DFT results

Calculations on InZrHfC (space group R3m, #160) with DFT-r2SCAN yield an unscreened Drude ħω_p of 3.83 eV, a lowest principal unscreened plasma frequency of 1.44 eV, an energy of the lowest plasmon mode of 15.22 eV, a solar absorptance of an opaque sample of 49 %, a luminous transmittance of a 10 nm thick film of 29 % and a hyperbolic window width of 0.08 eV.
Calculations on Y₈SiTe₃Se₃ (space group R3̄m, #166) with r²SCAN+rVV10 yield an unscreened Drude ħω_p of 2.37 eV, a lowest principal unscreened plasma frequency of 1.81 eV, an energy of the lowest plasmon mode of 15.66 eV, a localised surface plasmon Q factor (−ε1/ε2) for 633 nm light of 0.10, a solar absorptance of an opaque sample of 53 % and a luminous transmittance of a 10 nm thick film of 54 %.
With DFT-r2SCAN, we obtain for RhSc₈ (space group I4/mmm, #139) an unscreened Drude ħω_p of 2.30 eV, a lowest principal unscreened plasma frequency of 2.01 eV, an energy of the lowest plasmon mode of 12.75 eV, a localised surface plasmon Q factor (−ε1/ε2) for 633 nm light of 0.30, a solar absorptance of an opaque sample of 45 % and a luminous transmittance of a 10 nm thick film of 39 %.
Calculations on AgSn5As4 (space group I4/mmm) with DFT-r2SCAN yield an unscreened Drude ħω_p of 7.07 eV, a lowest principal unscreened plasma frequency of 4.39 eV, an energy of the lowest plasmon mode of 15.39 eV, a localised surface plasmon Q factor (−ε1/ε2) for 633 nm light of 0.53, a solar absorptance of an opaque sample of 23 % and a luminous transmittance of a 10 nm thick film of 11 %.
With DFT-r2SCAN, we obtain for InAu₃Ag₃ (space group P6₃/m, #176) an unscreened Drude ħω_p of 6.47 eV, a lowest principal unscreened plasma frequency of 5.83 eV, a localised surface plasmon Q factor (−ε1/ε2) for 633 nm light of 2.9, a solar absorptance of an opaque sample of 18 %, a luminous transmittance of a 10 nm thick film of 43 % and a hyperbolic window width of 0.00 eV.
With DFT-r2SCAN, we obtain for Ga₈Ni₄Sc (space group I4/mmm, #139) an unscreened Drude ħω_p of 4.57 eV, a lowest principal unscreened plasma frequency of 4.18 eV, an energy of the lowest plasmon mode of 15.36 eV, a solar absorptance of an opaque sample of 41 %, a luminous transmittance of a 10 nm thick film of 21 % and a hyperbolic window width of 0.00 eV.
With DFT-r2SCAN, we obtain for Tl₂Hg₂Ba (space group P4₂/mnm, #136) an unscreened Drude ħω_p of 2.78 eV, a lowest principal unscreened plasma frequency of 2.44 eV, an energy of the lowest plasmon mode of 8.69 eV, a localised surface plasmon Q factor (−ε1/ε2) for 633 nm light of 0.32, a solar absorptance of an opaque sample of 36 % and a luminous transmittance of a 10 nm thick film of 20 %.
Calculations on Ir3InB (space group Pm-3m) with DFT-r2SCAN yield an unscreened Drude ħω_p of 3.95 eV, an energy of the lowest plasmon mode of 19.01 eV, a solar absorptance of an opaque sample of 48 %, a luminous transmittance of a 10 nm thick film of 17 % and an interband ε2 averaged over 800–2500 nm of 16.